DFT results

L12 MnNi3 ((001) biaxial strain, ε = -0.8%) was studied in LDA, where its DOS within ~0.2 eV of E_F equals 1.342 states/eV per atom, its mean carrier speed at the Fermi energy equals 2.095 10⁵ m/s, its spin polarization near E_F equals 19.88 % and its largest atomic spin magnetic moment equals 2.874 Bohr magnetons. Experimentally, unstrained MnNi3 (Pm-3m) has an ordered moment of 3.2 μB (for Mn, ordered alloy). Within PBEsol, Mg3Zn2 (P-3m1) is found to have a DOS within ~0.2 eV of E_F of 0.226 states/eV per atom, a polycrystalline shear modulus in the Voigt-Reuss-Hill approximation of 33.00 GPa, an E_VRH of 80.70 GPa, an elastic constant C11 of 85.72 GPa, an elastic constant C12 of 34.69 GPa and an elastic constant C13 of 19.95 GPa. Al4 Ni2 Sc1 Y1 (Amm2) was studied in HISS+SOC, where its DOS within ~0.2 eV of E_F equals 0.303 states/eV per atom. Mn1 Ta2 Ti3 (R-3m) was studied in WC, where its DOS within ~0.2 eV of E_F equals 0.857 states/eV per atom. lonsdaleite-type Sn was studied in WC, where its DOS within ~0.2 eV of E_F equals 0.043 states/eV per atom. Bi1 Er2 N2 (I4/mmm) (at the lattice parameters of Er2BiO2) was studied in MGGAC, where its DOS within ~0.2 eV of E_F equals 1.538 states/eV per atom, its spin polarization near E_F equals -66.53 % and its largest atomic spin magnetic moment equals 2.998 Bohr magnetons. 1T-TiS2 (applied [11-20]–[1-100] shear of +2.25%) was studied in GFN1-xTB (tight binding), where its DOS within ~0.2 eV of E_F equals 1.662 states/eV per atom, its mean carrier speed at the Fermi energy equals 0.492 10⁵ m/s, its strain energy equals 1.248 meV/atom and its shearing stress (τ) equals 1.021 GPa. Pd3 W1 (I4/mmm) (at the lattice parameters of NbPd3) was studied in HSE06, where its DOS within ~0.2 eV of E_F equals 0.522 states/eV per atom and its mean carrier speed at the Fermi energy equals 5.085 10⁵ m/s. Zr2GaSb3 (P-4m2) (+2.4% shear strain between [100] and [001]) was studied in rVV10, where its DOS within ~0.2 eV of E_F equals 0.380 states/eV per atom. Au2 Ba1 Mg1 Zn2 (P-3m1) was studied in r2SCAN, where its DOS within ~0.2 eV of E_F equals 0.501 states/eV per atom, its direction-averaged ω_p equals 5.282 eV, its in-plane Drude plasma frequency equals 6.237 eV, its direction-averaged ρλ equals 14.01 10⁻¹⁶ Ω m² and its bulk resistivity × MFP, basal plane equals 10.51 10⁻¹⁶ Ω m². As2 La1 Ni2 (I4/mmm) was studied in HSE06, where its DOS within ~0.2 eV of E_F equals 0.298 states/eV per atom. Within rev-vdW-DF2, Ni2ZnGe (Fm-3m) is found to have a DOS within ~0.2 eV of E_F of 0.512 states/eV per atom and a mean carrier speed at the Fermi energy of 5.995 10⁵ m/s.